Within a learned potential, Reuss's bound at 300 K, on a structure that the potential relaxed and DFT didn't, cubic AsTe in No. 225 is found to have a MLIP-predicted bulk modulus (Reuss average) at 300 K of 65.8 GPa.

Within optB86b-vdW, Ge2As2Te5 in P-3m1 is found to have a formation energy per atom of -0.04 eV/atom.

Within diffusion Monte Carlo on cohesion (with LDA's fixed nodes, against r2SCAN), triclinic tetralithium pyrophosphate in No. 2 is found to have a cohesive energy correction ΔE$_{coh}$ from diffusion quantum Monte Carlo of 0.02 eV/atom.

Within the RPA on formation and cohesion (on r2SCAN's orbitals), monoclinic Be$_{2}$Si$_{2}$AsP$_{3}$ in No. 5 is found to have a cohesive energy E$_{coh}$ from ACFDT-RPA of 3.96 eV/atom and a RPA formation energy of -0.44 eV/atom.

Within DFT-r2SCAN, triclinic PbVF$_{6}$ in No. 2 (remark: the magnetic order is undecided) is found to have a maximum local magnetic moment of 0.78 μ_B, a volume magnetization μ$_{0M}$ of 0.10 T and a min(E$_{non}$-FM) − E$_{FM}$ of 0.0 meV per magnetic atom.

Within r2SCANh, monoclinic RbLiCd$_{3}$S$_{4}$ in No. 8 is found to have a total magnetic moment per atom of 0.00 μB per atom.

Within DFT-r2SCAN, pyrite-type SiO2 in Pa-3 is found to have a total magnetic moment per atom of 0.00 μB per atom.

Within DFT-HSE06, hexagonal La$_{3}$CuSiS$_{7}$ in No. 173 is found to have a calculated minimum direct band gap of 2.83 eV, a density ρ of 4.51 g cm⁻³ and a formation energy with respect to competing phases of -51 meV per atom.

Within DFT-r2SCAN, orthorhombic Cs$_{2}$MnS$_{2}$ in No. 72 is found to have a density ρ of 3.88 g cm⁻³, a formation energy with respect to competing phases of -41 meV per atom and a cohesive energy of 3.44 eV/atom.

Within an optimally tuned hybrid with spin-orbit coupling, tetragonal MgHgZn$_{2}$S$_{4}$ in No. 121 is found to have a calculated bandgap of 3.18 eV.

Within r2SCAN+D4, the (210) surface of zinc-blende GaBi in F-43m is found to have an E$_{surf}$ of 0.59 J/m2.

hexagonal SmAgF$_{4}$ in No. 174 was studied in DFT-r2SCAN, where its average volume per atom equals 13.5 Å³/atom.

Ba3Fe2Ga2Al2O12 in P21 was studied in PBEsol+DMFT at 600 K, where its magnetic-ion share of the DOS at whichever edge of that gap has the smaller share equals 45 %.

Within DFT-r2SCAN, hexagonal SmGa$_{2}$ in No. 191 (remark: 4f levels left out) is found to have a calculated bandgap of 0.00 eV.

double perovskite Ba2MnMoO6 in Fm-3m was studied in r2SCAN+U, where its energy gain ΔE of the lowest spin order identified, collinear or noncollinear, vs. the candidate's own order equals 0.0 meV per magnetic atom, its stabilisation energy of non-collinear magnetic order at fixed crystal structure equals 0.0 meV per magnetic atom, its E(lowest collinear) − E(noncollinear) equals 0.0 meV per magnetic atom, its energy lowering from the most stable planar or collinear to a non-coplanar spin structure equals 0.0 meV per magnetic atom, its stabilisation of the most favourable collinear or non-collinear magnetic structure with respect to FM equals 12 meV per magnetic atom and its net magnetization after relaxing the spin orientations equals 0.00 T.

orthorhombic Si$_{2}$Se in No. 63 was studied in r2SCAN+rVV10, where its formation energy per atom equals -0.20 eV/atom.